DFT results

triclinic B26 Be2 Hf1 Mg3(001) surface (P1̄) was studied in G0W0 from r2SCAN, with the vacuum from r2SCAN (remark: the crystal distorts in a learned potential), where its G₀W₀ ionisation potential (IP) equals 4.73 eV and its EA (G0W0) equals 3.56 eV. monoclinic Mo1 O8 W1 Zr1(001) surface (P2₁) was studied in band alignment in G0W0 (on r2SCAN's bands), where its G₀W₀ ionisation potential (IP) equals 9.86 eV and its electron affinity χ of the lowest-energy surface from G_0W_0 equals 6.68 eV. The (001) surface of HgZn(SH)SCl (P21/m) was studied in band alignment in G0W0 (on r2SCAN's bands), where its G₀W₀ ionisation potential (IP) equals 8.13 eV and its EA (G0W0) equals 5.03 eV. rhombohedral As2 K4 Zn1(0001) surface (R3̄m) was studied in band alignment in G0W0 (on r2SCAN's bands), where its G₀W₀ ionisation potential (IP) equals 3.49 eV and its electron affinity χ of the lowest-energy surface from G_0W_0 equals 1.53 eV. The (10-10) surface of LaNb3O9 (P63/m) was studied in G0W0 from r2SCAN, with the vacuum from r2SCAN, where its G₀W₀ ionisation potential (IP) equals 9.28 eV and its EA (G0W0) equals 3.20 eV. Within band alignment in G0W0 (on r2SCAN's bands), monoclinic F4 O4 Te1 Zn3(010) surface (P2/c) (remark: about 0.3 eV more on a face of like energy) is found to have a G₀W₀ ionisation potential (IP) of 9.61 eV and an electron affinity χ of the lowest-energy surface from G_0W_0 of 5.20 eV. Within band alignment in G0W0 (on r2SCAN's bands), the (10-2) surface of (H3O)UO2(HSeO3)(SeO4) (P21/c) is found to have a G₀W₀ ionisation potential (IP) of 9.22 eV and an electron affinity χ of the lowest-energy surface from G_0W_0 of 2.78 eV. tetragonal Ga1 O4 Sb1(110) surface (P4̄2₁m) was studied in band alignment in G0W0 (on r2SCAN's bands), where its G₀W₀ ionisation potential (IP) equals 9.68 eV and its electron affinity χ of the lowest-energy surface from G_0W_0 equals 5.99 eV.